DFT results

Within HSE06+D3(BJ), a sheet of SnTiNb2S8 in C2 (2 layers) (remark: doubtful) is found to have a computed Eg of 0.70 eV.